First-principles data

Task: estimate the PBEsol on HSE06 geometries result for the fluorine-chlorine pair (F_{O}–Cl_{O}) in baddeleyite (zirconium(IV) oxide) (charge -1, spin 1/2, on the O site with 3 Zr at a mean 2.09 Å and the O site with 3 Zr at a mean 2.09 Å, about C1 symmetry, nucleus: Cl with 4 Zr at 2.41 to 3.04 Å, 1 F at 2.64 Å and 3 O at 2.64 to 2.76 Å, part of the defect, 2.49 Å from the atom with the most spin) (remark: this charge is never the stable one).
Answer: quadrupolar coupling constant CQ of chlorine-35 8.25 MHz and net unpaired spin inside the atomic Voronoi polyhedron 0.012 electrons